Simulation summary

argutite (germanium dioxide), cadmium-on-germanium substitution, M<sub>tot</sub> = 1 μ_B at q = -1, M<sub>tot</sub> = 0 μ_B at q = -2
functional: DD-r²SCAN
remark: from an extrapolated curve; such barriers missed their lab check, and real ones can be far lower
classical capture barrier from the configuration-coordinate curves (hole capture at charge -2): 0.49 eV

InGaZnO<sub>4</sub> (IGZO) (space group P2/m), complex of a vacant gallium site and an aluminum-on-zinc substitution, ordered cation arrangement, net magnetization 1 μB (q = +1), 0 μB (q = 0)
functional: HSE06
remark: one charge is never the lowest (negative U); the carrier changes its orbital on the way; from an extrapolated curve; such barriers missed their lab check, and real ones can be far lower
classical capture barrier from the configuration-coordinate curves (hole capture at charge 0): 0.01 eV

HfZrO<sub>4</sub> (HZO) (space group Pc), complex of an interstitial hydrogen atom and a magnesium-on-hafnium substitution, spin-polarized, total moment 1 μB at charge state 0 and 0 μB at charge state -1, not the lowest-energy structure but a metastable one at charge state 0
functional: DD-r²SCAN
remark: one charge is never the lowest (negative U); the host also self-traps holes; from an extrapolated curve; such barriers missed their lab check, and real ones can be far lower
classical capture barrier from the configuration-coordinate curves (hole capture at charge -1): 0.01 eV
Marcus capture barrier (hole capture at charge -1): 0.04 eV

monoclinic zirconia, platinum-on-zirconium substitution, M<sub>tot</sub> = 0 μ_B at q = 0, M<sub>tot</sub> = 1 μ_B at q = -1
functional: HSE06
remark: one charge is never the lowest (negative U); the host also self-traps holes; such barriers missed their lab check, and real ones can be far lower
classical capture barrier from the configuration-coordinate curves (hole capture at charge -1): 0.67 eV
Marcus capture barrier (hole capture at charge -1): 0.62 eV

cubic yttrium oxide, iron-on-yttrium substitution, Y site in a shell of 6 O, mean radius 2.28 Å, charge states 0 and -1 with net moments of 5 μB and 4 μB respectively
functional: r2SCAN
remark: such barriers missed their lab check, and real ones can be far lower
classical capture barrier from the configuration-coordinate curves (electron capture at charge 0): 0.13 eV
Marcus capture barrier (electron capture at charge 0): 0.10 eV

Si<sub>2</sub>N<sub>2</sub>O (disilicon dinitride oxide) (space group Cmc2<sub>1</sub>), chromium-on-silicon substitution, M<sub>tot</sub> = 3 μ_B at q = -1, M<sub>tot</sub> = 4 μ_B at q = -2
functional: DD-r²SCAN
remark: such barriers missed their lab check, and real ones can be far lower
classical capture barrier from the configuration-coordinate curves (electron capture at charge -1): 0.38 eV
Marcus capture barrier (electron capture at charge -1): 0.31 eV

beta-Si3N4 (space group P63/m), Hf on Si's site next to interstitial O, net spin 0 μB at charge 0 and 1 μB at charge -1
functional: HISS
remark: a lower electronic state was found; one charge is never the lowest (negative U); the carrier changes its orbital on the way; one vibration describes it poorly; from an extrapolated curve; such barriers missed their lab check, and real ones can be far lower
classical capture barrier from the configuration-coordinate curves (electron capture at charge 0): 0.13 eV

diamond cubic silicon, complex of substitutional zinc and substitutional zinc, M<sub>tot</sub> = 1 μ_B at q = -1, M<sub>tot</sub> = 0 μ_B at q = -2
functional: HSE06
remark: such barriers missed their lab check, and real ones can be far lower
classical capture barrier from the configuration-coordinate curves (electron capture at charge -1): 0.90 eV
Marcus capture barrier (electron capture at charge -1): 1.36 eV

3C-silicon carbide (space group F-43m), silicon self-interstitial, M<sub>tot</sub> = 1 μ_B at q = +1, M<sub>tot</sub> = 0 μ_B at q = 0
functional: DD-r²SCAN
remark: one charge is never the lowest (negative U); from an extrapolated curve; such barriers missed their lab check, and real ones can be far lower
classical capture barrier from the configuration-coordinate curves (hole capture at charge 0): 1.56 eV

zinc blende SiGe (space group F-43m), complex of an interstitial oxygen atom and an interstitial hydrogen atom, atomically ordered alloy, net magnetization 1 μB/cell (q = 0), 0 μB/cell (q = -1)
functional: HISS
remark: one charge is never the lowest (negative U); the carrier changes its orbital on the way; such barriers missed their lab check, and real ones can be far lower
classical capture barrier from the configuration-coordinate curves (electron capture at charge 0): 0.01 eV
Marcus capture barrier (electron capture at charge 0): 0.01 eV
Marcus capture barrier (hole capture at charge -1): 0.03 eV

monoclinic HfO2 (space group P21/c), Ca on Hf's site next to interstitial H, net spin 0 μB at charge +1 and 1 μB at charge 0, in a metastable form at charge 0
functional: DD-r²SCAN
remark: one charge is never the lowest (negative U); the carrier changes its orbital on the way; one vibration describes it poorly; the host also self-traps holes; such barriers missed their lab check, and real ones can be far lower
classical capture barrier from the configuration-coordinate curves (hole capture at charge 0): 0.75 eV

hexagonal lanthanum oxide (space group P-3m1), nitrogen-on-oxygen substitution, spin-polarized, total moment 1 μB at charge state +6 and 0 μB at charge state +5, not the lowest-energy structure but a metastable one at charge state +5
functional: HISS
remark: it has rearranged away from the named sites; one charge is never the lowest (negative U); an unsure charge correction; the host also self-traps holes; such barriers missed their lab check, and real ones can be far lower
classical capture barrier from the configuration-coordinate curves (hole capture at charge +5): 0.09 eV
Marcus capture barrier (hole capture at charge +5): 0.10 eV

tetragonal SrTiO3 (space group I4/mcm), Zn on Ti's site, net spin 0 μB at charge 0 and 1 μB at charge -1
functional: DD-r²SCAN
remark: one charge is never the lowest (negative U); one vibration describes it poorly; depends on the cell's size; may include a distortion of the host itself; such barriers missed their lab check, and real ones can be far lower
classical capture barrier from the configuration-coordinate curves (hole capture at charge -1): 0.41 eV

wurtzite GaN (space group P63mc), P on N's site next to interstitial F, net spin 0 μB at charge +1 and 1 μB at charge 0
functional: HSE06
remark: one charge is never the lowest (negative U); one vibration describes it poorly; such barriers missed their lab check, and real ones can be far lower
classical capture barrier from the configuration-coordinate curves (electron capture at charge +1): 0.11 eV
classical capture barrier from the configuration-coordinate curves (hole capture at charge 0): 0.02 eV

rutile (titanium dioxide), gold-on-titanium substitution, total magnetization 1 μB (charge 0) and 0 μB (charge -1), defect in a metastable atomic configuration at charges 0 and -1
functional: HISS
remark: one charge is never the lowest (negative U); depends on the cell's size; the host also self-traps holes; a lower state was found; such barriers missed their lab check, and real ones can be far lower
classical capture barrier from the configuration-coordinate curves (hole capture at charge -1): 0.12 eV
Marcus capture barrier (hole capture at charge -1): 0.09 eV

theta-alumina, vacant oxygen site, 3-fold Al-coordinated O site, mean distance 1.79 Å, total magnetic moment 1 μB for q = +1 and 0 μB for q = 0, metastable configuration for q = +1
functional: DD-r²SCAN
remark: one charge is never the lowest (negative U); such barriers missed their lab check, and real ones can be far lower
classical capture barrier from the configuration-coordinate curves (electron capture at charge +1): 1.45 eV
Marcus capture barrier (electron capture at charge +1): 1.40 eV
classical capture barrier from the configuration-coordinate curves (hole capture at charge 0): 1.06 eV
Marcus capture barrier (hole capture at charge 0): 0.88 eV

MgO (space group Fm-3m), Ag on Mg's site, net spin 1 μB at charge 0 and 0 μB at charge -1
functional: DD-r²SCAN
remark: from an extrapolated curve; such barriers missed their lab check, and real ones can be far lower
classical capture barrier from the configuration-coordinate curves (hole capture at charge -1): 1.21 eV

β-gallium oxide, calcium-on-gallium substitution, Ga site in a shell of 6 O, mean radius 2.00 Å, charge states 0 and -1 with net moments of 1 μB and 0 μB respectively
functional: HISS
remark: such barriers missed their lab check, and real ones can be far lower
classical capture barrier from the configuration-coordinate curves (electron capture at charge 0): 1.00 eV
Marcus capture barrier (electron capture at charge 0): 1.17 eV

cubic gallium arsenide, palladium-on-gallium substitution, M<sub>tot</sub> = 2 μ_B at q = +1, M<sub>tot</sub> = 3 μ_B at q = 0
functional: HISS
remark: the spin is unsure; such barriers missed their lab check, and real ones can be far lower
classical capture barrier from the configuration-coordinate curves (hole capture at charge 0): 0.00 eV
Marcus capture barrier (hole capture at charge 0): 0.00 eV

alpha-quartz silica, complex of the oxygen self-interstitial and a zirconium-on-silicon substitution, M<sub>tot</sub> = 0 μ_B at q = 0, M<sub>tot</sub> = 1 μ_B at q = -1
functional: DD-r²SCAN
remark: a lower electronic state was found; such barriers missed their lab check, and real ones can be far lower
classical capture barrier from the configuration-coordinate curves (electron capture at charge 0): 0.00 eV
Marcus capture barrier (electron capture at charge 0): 0.04 eV
classical capture barrier from the configuration-coordinate curves (hole capture at charge -1): 0.81 eV
Marcus capture barrier (hole capture at charge -1): 0.04 eV

sphalerite zinc telluride, vacant tellurium site, M<sub>tot</sub> = 1 μ_B at q = +1, M<sub>tot</sub> = 0 μ_B at q = 0
functional: DD-r²SCAN
remark: one charge is never the lowest (negative U); one vibration describes it poorly; from an extrapolated curve; such barriers missed their lab check, and real ones can be far lower
classical capture barrier from the configuration-coordinate curves (hole capture at charge 0): 0.01 eV
Marcus capture barrier (hole capture at charge 0): 0.03 eV

zinc-blende InP (space group F-43m), Sb on In's site, net spin 0 μB at charge +2 and 1 μB at charge +1
functional: DD-r²SCAN
remark: from an extrapolated curve; such barriers missed their lab check, and real ones can be far lower
classical capture barrier from the configuration-coordinate curves (electron capture at charge +2): 0.13 eV

sphalerite zinc selenide, vacant zinc site, spin-polarized, total moment 0 μB at charge state 0 and 1 μB at charge state -1, not the lowest-energy structure but a metastable one at charge state -1
functional: DD-r²SCAN
remark: one vibration describes it poorly; from an extrapolated curve; such barriers missed their lab check, and real ones can be far lower
classical capture barrier from the configuration-coordinate curves (electron capture at charge 0): 0.01 eV

cuprite (cuprous oxide), magnesium-on-copper substitution, M<sub>tot</sub> = 0 μ_B at q = +1, M<sub>tot</sub> = 1 μ_B at q = 0
functional: r2SCAN
remark: it has rearranged away from the named sites; depends on the cell's size; such barriers missed their lab check, and real ones can be far lower
classical capture barrier from the configuration-coordinate curves (electron capture at charge +1): 0.19 eV
Marcus capture barrier (electron capture at charge +1): 0.15 eV
classical capture barrier from the configuration-coordinate curves (hole capture at charge 0): 0.66 eV
Marcus capture barrier (hole capture at charge 0): 1.08 eV

zinc blende ZnS (space group F-43m), lead-on-zinc substitution, M<sub>tot</sub> = 1 μ_B at q = +1, M<sub>tot</sub> = 0 μ_B at q = 0
functional: DD-r²SCAN
remark: from an extrapolated curve; such barriers missed their lab check, and real ones can be far lower
classical capture barrier from the configuration-coordinate curves (electron capture at charge +1): 2.00 eV

zinc blende cadmium telluride (space group F-43m), ruthenium-on-cadmium substitution, M<sub>tot</sub> = 4 μ_B at q = 0, M<sub>tot</sub> = 3 μ_B at q = -1
functional: HSE06
remark: such barriers missed their lab check, and real ones can be far lower
classical capture barrier from the configuration-coordinate curves (electron capture at charge 0): 0.11 eV
Marcus capture barrier (electron capture at charge 0): 0.11 eV
classical capture barrier from the configuration-coordinate curves (hole capture at charge -1): 2.09 eV
Marcus capture barrier (hole capture at charge -1): 1.87 eV

diamond-cubic Ge (space group Fd-3m), N on Ge's site next to Sn on Ge's site, net spin 1 μB at charge 0 and 0 μB at charge -1
functional: DD-r²SCAN
remark: the carrier changes its orbital on the way; one vibration describes it poorly; from an extrapolated curve; such barriers missed their lab check, and real ones can be far lower
classical capture barrier from the configuration-coordinate curves (hole capture at charge -1): 0.01 eV

cubic indium oxide, arsenic-on-oxygen substitution, spin-polarized, total moment 0 μB at charge state +5 and 1 μB at charge state +4, not the lowest-energy structure but a metastable one at charge state +5
functional: HISS
remark: it has rearranged away from the named sites; one charge is never the lowest (negative U); an unsure charge correction; one vibration describes it poorly; the host also self-traps holes; such barriers missed their lab check, and real ones can be far lower
classical capture barrier from the configuration-coordinate curves (hole capture at charge +4): 0.06 eV

wurtzite aluminum nitride, chlorine-on-nitrogen substitution, M<sub>tot</sub> = 0 μ_B at q = 0, M<sub>tot</sub> = 1 μ_B at q = -1
functional: DD-r²SCAN
remark: such barriers missed their lab check, and real ones can be far lower
classical capture barrier from the configuration-coordinate curves (electron capture at charge 0): 0.00 eV
Marcus capture barrier (electron capture at charge 0): 0.00 eV

rutile SnO2 (space group P42/mnm), Os on Sn's site, net spin 0 μB at charge +2 and 1 μB at charge +1, in a metastable form at charge +1
functional: HSE06
remark: a lower electronic state was found; such barriers missed their lab check, and real ones can be far lower
classical capture barrier from the configuration-coordinate curves (electron capture at charge +2): 0.26 eV
Marcus capture barrier (electron capture at charge +2): 0.27 eV
classical capture barrier from the configuration-coordinate curves (hole capture at charge +1): 0.05 eV
Marcus capture barrier (hole capture at charge +1): 0.05 eV